Calculated properties

1. the gas-phase ligand exchange Mo(CH2CHCH2)Cp(CO)2 + GeH4 → MoHCp(CO)2 + GeH3CH2CHCH2: PBE0-D3(BJ)//ωB97X-D3(BJ) (remark: not checked against measurements) transition-state enthalpy at 298 K (relative to the separated reactants, singlet path, step 1 of 2) 153.6 kJ/mol
2. gas-phase Ir(acac)(CO)···HBr adduct preceding oxidative addition to IrH(acac)Br(CO), singlet; acac: acetylacetonate: ωB97X-D3(BJ) Br-H distance (bond that the reaction breaks) 1.43 Å, Br-H Mayer bond order (bond that the reaction breaks) 0.93, Ir-Br distance (bond that the reaction forms) 2.45 Å, Ir-Br Mayer bond order (bond that the reaction forms) 0.54, Ir-H distance (bond that the reaction forms) 2.93 Å, Ir-H Mayer bond order (bond that the reaction forms) 0.00
3. gas-phase dissociative ionization e⁻ + Se(NH2)(NHtBu) → Se(NH2) + NHtBu⁺ (rearranged) + 2 e⁻: ωB97M-V//ωB97X-D3(BJ) (remark: not checked against measurements) thermochemical threshold energy at 0 K 7.07 eV
4. pristine β-Ga<sub>2</sub>O<sub>3</sub>(010), reaction Ga(hfac)* + Hhfac(g) → Ga(hfac)2* + H* (on O) at a top Ga atom (originally bonded to 3 O), in-plane supercell area: 1.37 nm2: RPBE//r2SCAN+rVV10 (remark: not checked against measurements; a state may be metastable; crowded by its periodic images; the surface is metastable, as it has a lower form) reaction energy of the ligand's uptake -1.19 eV
5. C11b WSi<sub>2</sub> with Ta substituted on W sites at the (103)[010] symmetric tilt grain boundary, 1.00 nm² per solute atom: RPBE (remark: not checked against measurements) Rice-Wang change in the work of separation per solute atom (negative if embrittling) (solute at its most stable site on either fracture surface) -0.24 eV
6. Si–O bond cleavage in Si(OH)<sub>3</sub>-OSiH<sub>3</sub> (a cluster model of SiO<sub>2</sub>) by H<sub>3</sub>PO<sub>4</sub> in aqueous solution, 4 additional explicit water molecules, 1 M etchant, associative pathway, not the lowest path found: r2SCAN-D4/SMD//B3LYP-D4 (remark: this method missed its lab check) Gibbs energy barrier at 25 °C (largest rise from the reactants or any minimum reached first) 72.6 kJ/mol
7. bixbyite In2O3 (Ia-3), C on O's site next to interstitial H, charge 0, spin 1/2, about C1 symmetry, nucleus: In with 5 O at 2.12 to 2.22 Å, 1 H at 2.21 Å and 1 C at 2.48 Å, 2.48 Å from the atom with the most spin: DD-PBE0 on HSE06 geometries (remark: this charge is never the stable one; the isotropic part lacks core polarization) isotropic ¹¹⁵In hyperfine coupling a 32.2 MHz, axial ¹¹⁵In hyperfine coupling b (A∥ = a + 2b) 23.4 MHz
8. •Si≡Si3 defect near the SiO<sub>2</sub>/Si(001) interface in model 3, 0.8 Å into the Si from interface 2, total charge 0, reaction: Si• + HF → Si-F + H: r2SCAN + harmonic transition-state theory (remark: one path at one site in one model; the released atom ends up bonded, not free; the products have a lower arrangement; only H's modes are counted; no tunnelling; not checked against measurements) kinetic isotope effect on the reverse rate, hydrogen over deuterium (at 125 °C) 2.0, kinetic isotope effect on the reverse rate, hydrogen over deuterium (at 400 °C) 1.6
9. the aqueous cleavage of the Si-N bond of Si(OH)F2-NHSiH3 (a cluster model of silicon nitride) by HF with H3PO4, 3 further explicit waters, etchant at 1 mol/L, its parts already together, associative path: ωB97M-V/C-PCM//B3LYP-D4 (remark: this method missed its lab check; the change with temperature is unreliable; ωB97M-V's Si-N barriers are far below those from measured etch rates) log10 of the Eyring rate per bond in s⁻¹ (80 °C, 1 mol/L of preassociated etchant) 3.7, log10 of the Eyring rate per bond in s⁻¹ (160 °C, 1 mol/L of preassociated etchant) 3.5
10. amorphous phase of In-Ga-Zn-O with 1:3:2 cation stoichiometry, Ga atom (bonded to 4 O; 2.64 Å from the defect) at an O vacancy (charge +2; the missing O was bonded to 2 Ga and 1 Zn; nearest metals Ga at 1.9 Å, Zn at 2.1 Å, Ga at 2.6 Å, Ga at 3.2 Å and Zn at 3.3 Å): LAK on r2SCAN geometries (remark: such values missed their lab check; a learned potential made the glass) quadrupole coupling C_Q of ⁷¹Ga -14.8 MHz
11. a-GeO<sub>2</sub>, one He atom, at one cell's bottleneck, in a ring of 6 Ge and 6 O atoms, centred 2.1 Å from the nearest atom of the undisturbed glass, closest contact He to O 2.43 Å, at the transition state: r2SCAN+rVV10 (remark: a learned potential made the glass) harmonic wavenumber of the guest with the glass held still (highest mode) 380 cm-1, harmonic wavenumber of the guest with the glass held still (2nd highest mode) 200 cm-1
12. cubic Al1 Sc1 (No. 221), vacancy-mediated migration of molybdenum, from substitutional Mo on the Sc sublattice plus an Sc vacancy, the most stable pair having Mo on an Al site: RPBE on r2SCAN geometries (remark: not checked against measurements; the whole cell distorts, so it may depend on the cell's size; activation energies built on it missed their lab check) migration barrier (in all three dimensions) 1.80 eV, top of the highest hop in which the guest moves (above the lowest guest-vacancy pair) 1.84 eV
13. amorphous indium gallium oxide with an atomic In:Ga ratio of 2:1, In atom (bonded to 5 O; 3.34 Å from the defect) at interstitial H (charge -1; as H on metal; nearest metals Ga at 1.7 Å, In at 2.2 Å, In at 2.8 Å, Ga at 2.9 Å and Ga at 3.1 Å): r2SCAN (remark: not checked against measurements; a learned potential made the glass; the structure isn't a minimum in HSE06; usually not the lowest form at this charge; without the cell's charged background, about 0.2 eV higher per unit of positive charge; with the core hole its sign may differ) initial-state In 1s binding-energy shift (relative to its element's mean in the defect-free film) 0.17 eV, initial-state In 1s binding-energy shift (relative to the same atom without the defect) 0.11 eV
14. yttrium substituting for zinc at the 180-degree domain wall on (21-30) in wurtzite ZnO, IDB* structure, kink-kink separation 2.5 cells, kink-mediated wall motion using the existing kinks, defect charge state q = +1, areal density 1/(89 Å²) on the wall: HSE06 on r2SCAN+rVV10 geometries (remark: not checked against measurements; uncorrected for its images' field, which can attract the wall) barrier for the wall to step through the defect (easier direction) 0.211 eV, barrier for the wall to step through the defect (harder direction) 0.215 eV, highest overall climb for the wall to pass the defect (easier direction) 0.599 eV, highest overall climb for the wall to pass the defect (harder direction) 0.599 eV
15. cubic S3 Se1 Zn4 (No. 215), nickel interstitial defect (Ni<sub>i</sub>), chemically ordered alloy: DD-RSH-CAM distance from the Ni atom to its nearest neighbour, S (charge +2) 2.57 Å, distance from the Ni atom to its nearest neighbour, S (charge +1) 2.35 Å
16. amorphous phase of In-Ga-Zn-O with 1:3:6 cation stoichiometry, Zn atom (neighbours O at 1.98, 2.02 and 2.03 Å; H at 1.69 Å; nearest metal Zn at 2.86 Å; 1.69 Å from the defect) at an O vacancy holding one H (charge -1; as H on metal; the missing O was bonded to 1 Ga and 3 Zn; nearest metals Zn at 1.5 Å, Ga at 1.7 Å, Zn at 2.0 Å, Zn at 2.3 Å and Ga at 3.5 Å): r2SCAN ΔSCF (remark: not checked against measurements; a learned potential made the glass; metals trap two of the electrons, and in HSE06 such forms are almost never as stable as charge +1; without the cell's charged background, about 0.2 eV higher per unit of positive charge) core-level Zn 2p binding-energy shift (relative to its element's mean in the defect-free film) 0.42 eV
17. a free-standing (101) film of 8 cation layers cut from polar orthorhombic (Pca21) ZrO2, polar axis c, with 1 H2O taken up on each face per 37 Å² cell: one-shot HSE06 on r2SCAN+rVV10 orbitals and geometries (remark: not checked against measurements; it may have no barrier to the lower form; sensitive to the arrangement of H; only metastable; the k-mesh can miss a band edge) electron affinity (polarization's negative face) 3.50 eV
18. amorphous In-Ga-Zn oxide (In:Ga:Zn = 3:2:1), Ga atom (bonded to 5 O; to 4 O without the defect; 2.63 Å from the defect) at an O vacancy holding two H (charge +2; as one H on metal and a hydroxyl; the missing O was bonded to 3 In and 1 Ga; nearest metals In at 2.1 Å, In at 2.2 Å, Ga at 2.4 Å, In at 2.4 Å and Ga at 3.7 Å): HSE06 on r2SCAN geometries (remark: such values missed their lab check; a learned potential made the glass; the sign means little, as η is near 1) quadrupole coupling C_Q of ⁷¹Ga 9.9 MHz
19. the reaction CH3CH2I* → CH3CHI* + H* on Ru(0001) precovered with 9.8 O per nm², 1.02 nm² cell: rev-vdW-DF2 (remark: this method missed its lab check on clean surfaces' barriers; the layer rearranges into a higher form than its reference, and a lower one may exist) activation barrier from the adsorbed reactant 1.34 eV, reverse activation barrier from the separately adsorbed products 0.80 eV
20. NF<sub>3</sub> adsorbed on amorphous HfO<sub>2</sub> with 6.7 F per nm², 0.84 intact molecules per nm²: r2SCAN+rVV10 (remark: not checked against measurements; one small patch, and a learned potential made the glass; the surface is metastable, as it has a lower form; at best metastable, as a reacted form is lower in r2SCAN+rVV10) adsorption energy (negative if bound) -0.53 eV
21. RuAl (Pm-3m), Br migration by the interstitial mechanism: r2SCAN (remark: not checked against measurements; the small cell strains the interstitial, raising its energy; the small cell strains the saddle, raising its energy) migration barrier for diffusion in three dimensions (without zero-point energy) 0.83 eV, migration barrier for diffusion in three dimensions (with zero-point energy) 0.81 eV
22. O vacancy with added 2 F near the interface of SiO2 on Si0.75Ge0.25(001) strained to Si, 0.3 angstroms inside the Si<sub>0.75</sub>Ge<sub>0.25</sub> from interface 1: HSE06 (remark: one site in one model; includes a wider rearrangement of the stack; not checked against measurements) passivation reaction energy (negative if exothermic) exchanging atoms with F2 molecules (Fermi level at mid-gap of Si0.75Ge0.25) -8.16 eV, passivation reaction energy (negative if exothermic) from 2 HF, releasing H2 (Fermi level at mid-gap of Si0.75Ge0.25) -2.35 eV
23. Sc(C<sub>2</sub>H<sub>5</sub>)Br<sub>2</sub> + Zn(C<sub>2</sub>H<sub>5</sub>)<sub>2</sub> → Sc(C<sub>2</sub>H<sub>5</sub>)<sub>2</sub>Br + Zn(C<sub>2</sub>H<sub>5</sub>)Br (gas-phase ligand exchange): collision-limit rate theory on r2SCAN-D4//ωB97X-D3(BJ) (remark: not checked against measurements; no saddle was found, and the real rate may be far lower) log10 of an upper bound on the rate constant in cm³ molecule⁻¹ s⁻¹ (100 °C, high-pressure limit) -16.7, log10 of an upper bound on the rate constant in cm³ molecule⁻¹ s⁻¹ (200 °C, high-pressure limit) -15.2, log10 of an upper bound on the rate constant in cm³ molecule⁻¹ s⁻¹ (300 °C, high-pressure limit) -14.2, log10 of an upper bound on the rate constant in cm³ molecule⁻¹ s⁻¹ (400 °C, high-pressure limit) -13.5
24. the reaction SiH3CH3* → SiH2CH3* + H* on Si-terminated NbSi2(10-12) precovered with 7.8 CH3O per nm², 1.53 nm² cell: harmonic transition-state theory on r2SCAN+rVV10//rev-vdW-DF2 (remark: the same calculation in rev-vdW-DF2 missed its lab check on clean surfaces' barriers; the surface itself rearranges; an adsorbed state may be short-lived; the layer rearranges into a higher form than its reference, and a lower one may exist; the barrier may be far too high, as the top wasn't joined to the reactant; no saddle, as the path falls straight to the products) log10 of the forward rate constant in s⁻¹ (200 °C) -2.1, log10 of the forward rate constant in s⁻¹ (300 °C) 0.0, log10 of the forward rate constant in s⁻¹ (400 °C) 1.5, log10 of the backward rate constant in s⁻¹ (300 °C, per site at unit coverages) 5.9
25. the reaction Zr(CH3O)(MeCp)(CH3)* → Zr(CH3O)(CH3)* + (MeCp)* on Si-terminated ZrSi2(021) (axes c < a < b): optB88-vdW//rev-vdW-DF2 (remark: this method puts whole depositions too far uphill) reaction energy (each species adsorbed separately) 0.87 eV
26. zinc blende ZnSe, selenium antisite on the zinc site (Se<sub>Zn</sub>), charge 0, atom: Se with 3 Se at 2.56 Å, part of the defect: PBEsol ΔSCF on r2SCAN geometries (remark: such values missed their lab check, which had only other elements) core-level Se 3d binding-energy shift (relative to the perfect crystal) 0.45 eV
27. a-SiO<sub>2</sub> (1 OH per 6 Si, Si<sub>36</sub>O<sub>75</sub>H<sub>6</sub> supercell), reaction Si-O + CH3OH → Si-OCH3 + H-O of one molecule with one Si-O bond, breaking one 1.63 Å bond, chosen for its low saddle-point energy, between an attacked Si with 4 O ligands and a leaving O linking 2 Si at an angle of 138°: r2SCAN+rVV10 (remark: barely checked against measurements; the glass is a bond-switching model; probably about 0.2 eV too low, to judge by coupled cluster on molecules) transition-state energy (relative to the free gas and the empty glass) 0.10 eV, activation barrier (from the molecule's lowest state beside the bond) 0.76 eV
28. perovskite SrZrO3 with 1 Bi for Sr and 1 Li for Sr in 8 formula units, lowest arrangement found, stress-free, space group Pm, pseudocubic axes a ≤ b ≤ c: r2SCAN+rVV10 (remark: not checked against measurements; another form of the cell is lower in this method; the cell is polar, so this may be a frozen ferroelectric's response; includes local shifts around the defects) ionic polarization from formal charges 11.1 μC/cm²
29. the product complex of the gas-phase ligand exchange BBr2CH3 + Al(CH3)3 → BBr(CH3)2 + Al(CH3)2Br, singlet: ωB97X-D3(BJ) entropy at 298 K and 1 bar relative to the separated reactants -187.9 J/(mol K), B-H distance (additional bond between the two reactants) 2.25 Å, B-H Mayer bond order (additional bond between the two reactants) 0.13, Br-Al distance (additional bond between the two reactants) 2.44 Å, Br-Al Mayer bond order (additional bond between the two reactants) 0.63, total Hirshfeld charge on the first reactant's atoms 0.02 e
30. tetragonal SrTiO<sub>3</sub> (No. 140), titanium-site rhenium (Re<sub>Ti</sub>), charge +1, spin 1, about C1 symmetry, nucleus: O with 1 Ti at 1.97 Å, 1 Re at 1.98 Å and 2 Sr at 2.72 to 2.73 Å, 1.98 Å from the atom with the most spin: r2SCAN on HSE06 geometries (remark: some of the distortion may be the host's own) quadrupole coupling eQVzz/h of ¹⁷O -3.17 MHz, net spin on the atom (in its Voronoi cell) 0.105 electrons
31. orthorhombic Hf0.5Zr0.5O2 between TiN(111) electrodes with 5.6 more O per nm², N atom (bonded to 5 Ti at 1.96 to 2.11 Å; 2.2 Å from the defect's centre; 1.1 Å into the electrode from the electrode's outer plane that the polarization points towards) at a Ti vacancy (2.3 Å into the electrode from the electrode's outer plane that the polarization points towards) in a stack: r2SCAN ΔSCF (remark: atoms' shifts narrowly missed their lab check; one small model of the interface; the oxide has a head-to-head domain wall) core-level N 1s binding-energy shift (relative to the same atom without the defect) -0.62 eV
32. gaseous TaH2F, name: fluorodihydridotantalum: binary-encounter-Bethe (BEB) theory on G0W0 levels//ωB97X-D3(BJ) (remark: not checked against measurements) total electron-impact ionization cross section at 8 eV 0.00770 Å², total electron-impact ionization cross section at 10 eV 0.367 Å², total electron-impact ionization cross section at 12 eV 0.873 Å², total electron-impact ionization cross section at 15 eV 2.04 Å², total electron-impact ionization cross section at 20 eV 3.80 Å², total electron-impact ionization cross section at 30 eV 5.92 Å²